Calculated properties

a-In–Ga–Zn–O with cation ratio In:Ga:Zn = 1:2:1, O atom (bonded to 1 In and 2 Ga; 1.65 Å from the defect) at interstitial H (charge +1; as a hydroxyl; nearest metals In at 2.5 Å, Ga at 2.5 Å, In at 2.6 Å, Ga at 3.0 Å and Ga at 3.0 Å) by r²SCAN (remark: not checked against measurements; a learned potential made the glass; includes a lasting rearrangement of the glass; without the cell's charged background, about 0.2 eV higher per unit of positive charge; with the core hole its sign may differ) => O 1s binding energy shift in the initial-state approximation, relative to the O mean in the pristine film -0.30 eV, initial-state chemical shift of the O 1s XPS binding energy from the same atom's defect-free value 0.12 eV
amorphous In-Ga-Zn oxide (In:Ga:Zn = 1:1:2), O atom (bonded to 1 In, 1 Ga and 2 Zn; 3.02 Å from the defect) at an O vacancy holding one H (charge -1; as H on metal; the missing O was bonded to 1 In, 1 Ga and 2 Zn; nearest metals Zn at 1.9 Å, Zn at 1.9 Å, In at 2.5 Å, Ga at 2.9 Å and In at 3.4 Å) by r²SCAN (remark: not checked against measurements; a learned potential made the glass; it may ionize in a larger cell; metals trap two of the electrons, and in HSE06 such forms are almost never as stable as charge +1; includes a lasting rearrangement of the glass; without the cell's charged background, about 0.2 eV higher per unit of positive charge; with the core hole its sign may differ) => O 1s binding energy shift in the initial-state approximation, relative to the O mean in the pristine film 0.24 eV, initial-state chemical shift of the O 1s XPS binding energy from the same atom's defect-free value 0.14 eV
amorphous InGaZnO₄ with a low mass density of 4.75 g cm⁻³, O atom (bonded to 1 In, 2 Ga and 1 Zn; to 1 In and 2 Ga without the defect; 3.90 Å from the defect) at an O vacancy (charge +2; the missing O was bonded to 2 In and 1 Zn; nearest metals In at 2.2 Å, Zn at 2.3 Å, In at 2.4 Å, Ga at 3.2 Å and In at 3.5 Å) by r²SCAN (remark: not checked against measurements; a learned potential made the glass; includes a lasting rearrangement of the glass; without the cell's charged background, about 0.2 eV higher per unit of positive charge; with the core hole its sign may differ) => O 1s binding energy shift in the initial-state approximation, relative to the O mean in the pristine film 0.33 eV, initial-state chemical shift of the O 1s XPS binding energy from the same atom's defect-free value 0.57 eV
amorphous In-Zn mixed oxide with a molar In-to-Zn ratio of 1:2, O atom (bonded to 2 In and 2 Zn; 2.81 Å from the defect) at interstitial H (charge +1; as a hydroxyl; nearest metals Zn at 2.4 Å, Zn at 2.6 Å, Zn at 2.6 Å, In at 2.7 Å and In at 2.8 Å) by r²SCAN (remark: not checked against measurements; a learned potential made the glass; without the cell's charged background, about 0.2 eV higher per unit of positive charge; with the core hole its sign may differ) => O 1s binding energy shift in the initial-state approximation, relative to the O mean in the pristine film 0.24 eV, initial-state chemical shift of the O 1s XPS binding energy from the same atom's defect-free value 0.13 eV